First-principles data

Q: What does r2SCAN meta-GGA give for BP (F$\bar{4}$3m) (fully relaxed (111)[11$\bar{2}$] shear deformation)?
A: The τ$_{true}$(γ = 1.4%) is 2.20 GPa, the τ$_{true}$(γ = 3.5%) is 5.35 GPa, the τ$_{true}$(γ = 7%) is 10.2 GPa, the τ$_{true}$(γ = 10.5%) is 14.6 GPa, the τ$_{true}$(γ = 14%) is 18.1 GPa and the τ$_{true}$(γ = 17.5%) is 20.7 GPa.

Task: estimate the RPBE result for In$_{2}$O$_{3}$ (Ia$\bar{3}$) (bixbyite, sheared along [11$\bar{1}$] on (011) planes, other stresses held at zero).
Answer: τ$_{true}$(γ = 1.4%) 0.78 GPa, τ$_{true}$(γ = 3.5%) 1.95 GPa, τ$_{true}$(γ = 7%) 3.86 GPa, τ$_{true}$(γ = 10.5%) 5.69 GPa, τ$_{true}$(γ = 14%) 7.37 GPa and τ$_{true}$(γ = 17.5%) 8.76 GPa

Q: What does r2SCAN meta-GGA give for LiF (Fm$\bar{3}$m) (fully relaxed (001)[110] shear deformation)?
A: The τ$_{true}$(γ = 1.4%) is 0.98 GPa, the τ$_{true}$(γ = 3.5%) is 2.35 GPa, the τ$_{true}$(γ = 7%) is 4.60 GPa, the τ$_{true}$(γ = 10.5%) is 6.68 GPa, the τ$_{true}$(γ = 14%) is 8.38 GPa and the τ$_{true}$(γ = 17.5%) is 9.81 GPa.

Task: estimate the GGA-PBEsol result for NiAl$_{3}$ (Pnma) (cementite-type, c < a < b, (010) plane sheared toward [100], other stresses relaxed).
Answer: τ$_{true}$(γ = 1.4%) 1.01 GPa, τ$_{true}$(γ = 3.5%) 2.51 GPa, τ$_{true}$(γ = 7%) 5.03 GPa, τ$_{true}$(γ = 10.5%) 7.46 GPa, τ$_{true}$(γ = 14%) 9.27 GPa and τ$_{true}$(γ = 17.5%) 10.4 GPa

Q: What does RPBE give for Mo$_{2}$C (Pbcn) (isotypic with ζ-Fe$_{2}$N, a < c < b, shear on (010) toward [100], fully relaxed except for the applied shear)?
A: The τ$_{true}$(γ = 1.4%) is 2.51 GPa, the τ$_{true}$(γ = 3.5%) is 6.20 GPa, the τ$_{true}$(γ = 7%) is 12.0 GPa, the τ$_{true}$(γ = 10.5%) is 17.1 GPa and the τ$_{true}$(γ = 14%) is 21.0 GPa.

Task: estimate the RPBE result for NiSi$_{2}$ (Fm$\bar{3}$m) (fluorite phase, (001)[110] shear deformation with the remaining strain components free to relax).
Answer: τ$_{true}$(γ = 21%) 11.0 GPa, τ$_{true}$(γ = 24.5%) 12.6 GPa and τ$_{true}$(γ = 28%) 13.9 GPa

Q: What does r2SCAN meta-GGA give for GeTe (R3m) (polar rhombohedral structure, shear on the (0001) plane along [$\bar{1}$2$\bar{1}$0], other stress components relaxed)?
A: The τ$_{true}$(γ = 1.4%) is 0.26 GPa, the τ$_{true}$(γ = 3.5%) is 0.59 GPa, the τ$_{true}$(γ = 4.4%) is 0.71 GPa, the τ$_{true}$(γ = 5.2%) is 0.78 GPa and the τ$_{true}$(γ = 5.7%) is 0.79 GPa.

Task: estimate the RPBE result for Al$_{3}$Sc (Pm$\bar{3}$m) (AuCu₃-type structure, shear strain on (111) in [$\bar{1}$$\bar{1}$2], with all other stresses allowed to relax).
Answer: τ$_{true}$(γ = 1.4%) 1.01 GPa, τ$_{true}$(γ = 3.5%) 2.49 GPa, τ$_{true}$(γ = 7%) 4.76 GPa, τ$_{true}$(γ = 10.5%) 6.55 GPa, τ$_{true}$(γ = 14%) 7.38 GPa and τ$_{true}$(γ = 17.5%) 8.32 GPa

Task: estimate the GGA-PBEsol result for VSi$_{2}$ (P6$_{2}$22) (C40 structure, (0001)[01$\bar{1}$0] shear, all other stress components relaxed).
Answer: τ$_{true}$(γ = 21%) 23.4 GPa, τ$_{true}$(γ = 22.8%) 22.6 GPa and τ$_{true}$(γ = 24.5%) 19.2 GPa

Q: What does GGA-PBEsol give for Co (Fm-3m) (in shear on (111) along [1-10], other stresses relaxed)?
A: The τ$_{true}$(γ = 1.4%) is 1.26 GPa, the τ$_{true}$(γ = 3.5%) is 3.03 GPa, the τ$_{true}$(γ = 7%) is 5.29 GPa, the τ$_{true}$(γ = 10.5%) is 6.79 GPa, the τ$_{true}$(γ = 12.2%) is 7.22 GPa and the τ$_{true}$(γ = 14%) is 7.36 GPa.

Q: What does r2SCAN meta-GGA give for ZrO2 (P21/c) (baddeleyite structure, axes a < b < c, β = 99°, in shear on (110) along [001], other stresses relaxed)?
A: The τ$_{true}$(γ = 1.4%) is 1.12 GPa, the τ$_{true}$(γ = 3.5%) is 2.81 GPa, the τ$_{true}$(γ = 7%) is 5.57 GPa, the τ$_{true}$(γ = 8.8%) is 6.89 GPa, the τ$_{true}$(γ = 10.5%) is 8.15 GPa and the τ$_{true}$(γ = 12.2%) is 9.27 GPa.

Q: What does RPBE give for W (Pm-3n) (A15 structure, in shear on (011) along [100], other stresses relaxed)?
A: The τ$_{true}$(γ = 1.4%) is 1.37 GPa, the τ$_{true}$(γ = 3.5%) is 3.43 GPa, the τ$_{true}$(γ = 7%) is 6.82 GPa, the τ$_{true}$(γ = 10.5%) is 10.1 GPa, the τ$_{true}$(γ = 14%) is 13.2 GPa and the τ$_{true}$(γ = 17.5%) is 16.0 GPa.

Q: What does GGA-PBEsol give for HfSi2 (Cmcm) (C49 structure, axes c < a < b, in shear on (010) along [100], other stresses relaxed)?
A: The τ$_{true}$(γ = 1.4%) is 1.65 GPa, the τ$_{true}$(γ = 3.5%) is 4.08 GPa, the τ$_{true}$(γ = 7%) is 7.86 GPa, the τ$_{true}$(γ = 10.5%) is 11.0 GPa, the τ$_{true}$(γ = 14%) is 13.6 GPa and the τ$_{true}$(γ = 17.5%) is 15.4 GPa.

Task: estimate the GGA-PBEsol result for Pd$_{2}$Si (P$\bar{6}$2m) (Fe$_{2}$P-type, (11$\bar{2}$0)[0001] shear, other stress components relaxed).
Answer: τ$_{true}$(γ = 15.8%) 12.9 GPa, τ$_{true}$(γ = 16.6%) 12.4 GPa and τ$_{true}$(γ = 17.5%) 11.0 GPa

Task: estimate the r2SCAN meta-GGA result for BAs (F$\bar{4}$3m) (fully relaxed (110)[001] shear deformation).
Answer: τ$_{true}$(γ = 1.4%) 2.19 GPa, τ$_{true}$(γ = 3.5%) 5.47 GPa, τ$_{true}$(γ = 7%) 10.9 GPa, τ$_{true}$(γ = 10.5%) 16.1 GPa, τ$_{true}$(γ = 14%) 21.1 GPa and τ$_{true}$(γ = 17.5%) 25.6 GPa

Task: estimate the r2SCAN meta-GGA result for GaSb (F$\bar{4}$3m) (fully relaxed (110)[001] shear deformation).
Answer: τ$_{true}$(γ = 21%) 8.03 GPa, τ$_{true}$(γ = 24.5%) 8.90 GPa, τ$_{true}$(γ = 28%) 9.32 GPa, τ$_{true}$(γ = 29.5%) 9.38 GPa and τ$_{true}$(γ = 31.5%) 9.28 GPa

Q: What does RPBE give for Nb (Im-3m) (in shear on (112) along [11-1], other stresses relaxed) (remark: past the first instability in r2SCAN)?
A: The τ$_{true}$(γ = 45.5%) is 11.1 GPa.

Task: estimate the r2SCAN meta-GGA result for TaAl$_{3}$ (I4/mmm) (D0₂₂, shear on (001) along [010] at 8 GPa confining pressure, other stresses relaxed, stress and strain zeroed at the hydrostatic state).
Answer: τ$_{true}$(γ = 1.4%) 1.93 GPa, τ$_{true}$(γ = 3.5%) 4.78 GPa, τ$_{true}$(γ = 7%) 9.32 GPa, τ$_{true}$(γ = 10.5%) 13.4 GPa, τ$_{true}$(γ = 14%) 17.0 GPa and τ$_{true}$(γ = 17.5%) 19.7 GPa

Q: What does RPBE give for Os (P6$_{3}$/mmc) (fully relaxed (0001)[2$\bar{1}$$\bar{1}$0] shear deformation) (remark: past the first instability in r2SCAN)?
A: The τ$_{true}$(γ = 10.5%) is 21.9 GPa, the τ$_{true}$(γ = 12.2%) is 23.5 GPa, the τ$_{true}$(γ = 14%) is 24.5 GPa, the τ$_{true}$(γ = 15.4%) is 24.7 GPa, the τ$_{true}$(γ = 17.5%) is 24.1 GPa and the τ$_{true}$(γ = 21%) is 20.2 GPa.

Task: estimate the RPBE result for CuBe (Pm$\bar{3}$m) (fully relaxed (110)[1$\bar{1}$1] shear deformation).
Answer: τ$_{true}$(γ = 19.2%) 4.57 GPa, τ$_{true}$(γ = 20.1%) 4.60 GPa, τ$_{true}$(γ = 21%) 4.61 GPa, τ$_{true}$(γ = 24.5%) 4.89 GPa, τ$_{true}$(γ = 26.2%) 5.06 GPa and τ$_{true}$(γ = 28%) 4.94 GPa

Task: estimate the RPBE result for Ni$_{3}$Sn$_{4}$ (C2/m) (Ni3Sn4-type structure, axes b < c < a, β = 105°, in shear on (100) along [010], other stresses relaxed).
Answer: τ$_{true}$(γ = 21%) 7.07 GPa, τ$_{true}$(γ = 23.3%) 7.27 GPa, τ$_{true}$(γ = 24.5%) 7.24 GPa, τ$_{true}$(γ = 25.4%) 7.14 GPa, τ$_{true}$(γ = 26.2%) 5.39 GPa and τ$_{true}$(γ = 28%) 3.98 GPa

Q: What does r2SCAN meta-GGA give for an ordered alloy formed by replacing 1 out of every 8 In atoms with Al in InP (F$\bar{4}$3m) (electrically neutral F$\bar{4}$3m cell of In$_{7}$AlP$_{8}$, shear loading along [11$\bar{2}$] on (111), fully relaxed apart from the imposed shear)?
A: The τ$_{true}$(γ = 42%) is 4.97 GPa and the τ$_{true}$(γ = 45.5%) is 4.82 GPa.

Q: What does optB88-vdW give for SnS2 (P-3m1) (1T polytype, in shear on (0001) along [-1100], other stresses relaxed) (remark: the indices depend on the axes' setting, which may be turned 180° about c from the usual one)?
A: The τ$_{true}$(γ = 17.5%) is 0.86 GPa.

Q: What does r2SCAN meta-GGA give for ZnTe (F$\bar{4}$3m) (fully relaxed (111)[11$\bar{2}$] shear deformation)?
A: The τ$_{true}$(γ = 21%) is 2.72 GPa, the τ$_{true}$(γ = 24.5%) is 2.95 GPa, the τ$_{true}$(γ = 28%) is 3.13 GPa, the τ$_{true}$(γ = 31.5%) is 3.28 GPa, the τ$_{true}$(γ = 35%) is 3.42 GPa and the τ$_{true}$(γ = 38.5%) is 3.56 GPa.

Q: What does RPBE give for RuSi (Pm-3m) (in shear on (123) along [11-1], other stresses relaxed) (remark: past the first instability in r2SCAN)?
A: The τ$_{true}$(γ = 14%) is 14.0 GPa, the τ$_{true}$(γ = 17.5%) is 15.5 GPa, the τ$_{true}$(γ = 21%) is 16.3 GPa, the τ$_{true}$(γ = 24.5%) is 16.4 GPa and the τ$_{true}$(γ = 28%) is 16.0 GPa.

Q: What does GGA-PBEsol give for GaAs (F$\bar{4}$3m) (fully relaxed (111)[1$\bar{1}$0] shear deformation)?
A: The τ$_{true}$(γ = 1.4%) is 0.50 GPa, the τ$_{true}$(γ = 3.5%) is 1.23 GPa, the τ$_{true}$(γ = 7%) is 2.41 GPa, the τ$_{true}$(γ = 10.5%) is 3.47 GPa, the τ$_{true}$(γ = 14%) is 4.40 GPa and the τ$_{true}$(γ = 17.5%) is 5.14 GPa.

Q: What does optB88-vdW give for BN (P63/mmc) (layered hexagonal structure, in shear on (0001) along [2-1-10], other stresses relaxed)?
A: The τ$_{true}$(γ = 12.2%) is 0.35 GPa, the τ$_{true}$(γ = 13.1%) is 0.35 GPa, the τ$_{true}$(γ = 14%) is 0.33 GPa and the τ$_{true}$(γ = 17.5%) is 0.24 GPa.

Q: What does r2SCAN meta-GGA give for Ru2Al3 (I4/mmm) (Os2Al3-type structure, in shear on (010) along [100], other stresses relaxed)?
A: The τ$_{true}$(γ = 21%) is 23.0 GPa.

Q: What does RPBE give for Hf (P6$_{3}$/mmc) (fully relaxed (10$\bar{1}$0)[$\bar{1}$2$\bar{1}$0] shear deformation)?
A: The τ$_{true}$(γ = 1.4%) is 0.79 GPa, the τ$_{true}$(γ = 3.5%) is 1.91 GPa, the τ$_{true}$(γ = 7%) is 3.50 GPa, the τ$_{true}$(γ = 8.8%) is 4.05 GPa, the τ$_{true}$(γ = 10.5%) is 4.28 GPa and the τ$_{true}$(γ = 11.4%) is 4.22 GPa.

Q: What does r2SCAN meta-GGA give for MoP (P$\bar{6}$m2) (WC-type, (10$\bar{1}$0)[$\bar{1}$2$\bar{1}$0] shear, other stress components relaxed)?
A: The τ$_{true}$(γ = 1.4%) is 1.70 GPa, the τ$_{true}$(γ = 3.5%) is 4.21 GPa, the τ$_{true}$(γ = 7%) is 8.15 GPa, the τ$_{true}$(γ = 10.5%) is 11.6 GPa, the τ$_{true}$(γ = 14%) is 14.4 GPa and the τ$_{true}$(γ = 17.5%) is 16.4 GPa.

Q: What does RPBE give for CoFe (Pm$\bar{3}$m) (fully relaxed (112)[$\bar{1}$$\bar{1}$1] shear deformation)?
A: The τ$_{true}$(γ = 18.7%) is 7.43 GPa, the τ$_{true}$(γ = 21%) is 7.28 GPa and the τ$_{true}$(γ = 24.5%) is 6.46 GPa.

Q: What does r2SCAN meta-GGA give for CuI (F$\bar{4}$3m) (fully relaxed (111)[$\bar{1}$$\bar{1}$2] shear deformation)?
A: The τ$_{true}$(γ = 21%) is 3.07 GPa, the τ$_{true}$(γ = 24.5%) is 3.60 GPa, the τ$_{true}$(γ = 28%) is 4.03 GPa, the τ$_{true}$(γ = 29.8%) is 4.15 GPa and the τ$_{true}$(γ = 31.5%) is 4.11 GPa.